Task: estimate the DFT-HSE06 result for C11H11ClN4O2 (Cc).
Answer: theoretical band gap 4.09 eV

Task: estimate the DFT-r2SCAN result for PbCd(BO3)2 (R-3).
Answer: theoretical band gap 1.78 eV